Calculated properties

| formula | symmetry | method | remark | ΔH_mix relative to In2GaAl3N6 (Cm) and In2YAl3N6 (Cm) [meV per atom] |
|---|---|---|---|---|
| triclinic In4YGaAl6N12 | P1 | PBE+rVV10L | doubtful: it includes the strain energy of another functional's geometry | -0.028 |